DFT results

## germanium dangling bond with two Ge neighbors and one O neighbor, near the interface between Ge(001) and SiO₂, 0.6 Å into the Ge from interface 1, total charge 0, reaction: Ge• + HCl → Ge-Cl + H
r2SCAN+rVV10 results
remark: one path at one site in one model; a route with other bond changes is lower; the released atom ends up bonded, not free; an end point may not be fully relaxed; may include a change elsewhere in the stack; more than one step, with one saddle converged; not checked against measurements
apparent reaction barrier measured from the isolated neutral dangling bond and gaseous HCl: 1.41 eV